Simulation summary

crystal, symmetry, functional, result
SnSi2Ge3, I-4m2, GGA-PBE, lattice constant a 4.093 Å; lattice constant c 17.42 Å; density 4.468 g/cm³; mean distance to the nearest neighbour 2.481 Å; shortest distance from Sn to its first shell of neighbours 2.625 Å; longest distance from Sn to its first shell of neighbours 2.625 Å
La2TiFeO6, P4/mmm, GGA-PBEsol, lattice constant a 3.871 Å; lattice constant c 7.619 Å; density 6.946 g/cm³; mean distance to the nearest neighbour 2.059 Å